Simulation summary

At the r2SCAN+rVV10 level, a single Ta adatom on Pt(111) under 1.5% of biaxial compression (remark: this method missed its lab check on metal adatoms; the program warned about an electronic state) shows an energy of adsorption from the free atom (negative for stable adsorption) of -8.076 eV.

According to r2SCAN+rVV10, a single Co adatom on the Al(111) surface whose outermost layer is one-quarter Mo (remark: this method missed its lab check on metal adatoms; the adatom is metastable, as it's lower once it enters or rearranges the surface; the adatom is partly embedded, or the surface buckles under it; functionals disagree on its spin; the slab's magnetism may be an artefact; the added element's arrangement is assumed) has an energy of adsorption from the free atom (negative for stable adsorption) of -3.388 eV.